Q: What does r2SCAN meta-GGA give for an In atom (neighbours O at 2.12, 2.18, 2.21, 2.25, 2.33 and 2.48 Å; nearest metal Zn at 3.14 Å; 4.6 Å from the defect) at an O vacancy (charge +1; the missing O was bonded to 3 In and 1 Zn; nearest metals In at 2.1 Å, In at 2.3 Å, In at 2.4 Å, Zn at 2.4 Å and Zn at 3.0 Å) in amorphous InGaZnO4 (remark: a learned potential made the glass; it may ionize in a larger cell; this form is never the stable one in HSE06)?
A: The s-channel spin population in the atom's projector augmented-wave sphere is 0.009 electrons, the n$_{p}$↑ − n$_{p}$↓ within the atomic PAW sphere is 0.003 electrons and the d-projected spin population within the atomic PAW sphere is 0.001 electrons.

Q: What does HSE06 on r²SCAN geometries give for an O atom (neighbours Ga at 1.83 Å (which has 4 O), Ga at 1.86 Å (3 O), Zn at 1.99 Å (4 O); 3.2 Å from the defect) at an O vacancy holding one H (charge 0; as H on metal; the missing O was bonded to 3 Ga; nearest metals Ga at 1.8 Å, Ga at 1.8 Å, Ga at 2.0 Å, Ga at 3.5 Å and Zn at 3.5 Å) in a-InGaZnO (In:Ga:Zn = 1:3:2) (remark: a learned potential made the glass; it may ionize in a larger cell; this form is never the stable one in HSE06)?
A: The s-channel spin population in the atom's projector augmented-wave sphere is 0.008 electrons and the n$_{p}$↑ − n$_{p}$↓ within the atomic PAW sphere is 0.037 electrons.

Q: What does HSE06 on r²SCAN geometries give for an H atom (neighbours Ga at 1.73 Å (which has 3 O), Zn at 1.83 Å (3 O), Ga at 2.13 Å (4 O); nearest O at 2.46 and 2.62 Å; H at 1.77 Å) at an O vacancy holding two H (charge +1; as two H on metals; the missing O was bonded to 2 Ga and 1 Zn; nearest metals Zn at 1.8 Å, Ga at 1.9 Å, Ga at 2.2 Å, Ga at 3.0 Å and Ga at 3.3 Å) in amorphous Ga-Zn oxide (Ga:Zn = 2:1) (remark: a learned potential made the glass; the structure isn't a minimum in HSE06; this form is never the stable one in HSE06)?
A: The s-channel spin population in the atom's projector augmented-wave sphere is 0.127 electrons.

Q: What does r2SCAN meta-GGA give for an O atom (neighbours Ga at 1.78 Å (which has 3 O), Ga at 1.82 Å (4 O); 2.78 Å from the defect) at an O vacancy holding two H (charge +1; as H2; the missing O was bonded to 2 Ga and 2 Zn; nearest metals Ga at 1.9 Å, Zn at 2.4 Å, Zn at 3.0 Å, Zn at 3.0 Å and Ga at 3.1 Å) in non-crystalline Ga-Zn oxide of metal composition Ga:Zn = 1:1 (remark: a learned potential made the glass; this form is never the stable one in HSE06)?
A: The s-channel spin population in the atom's projector augmented-wave sphere is 0.005 electrons and the n$_{p}$↑ − n$_{p}$↓ within the atomic PAW sphere is 0.046 electrons.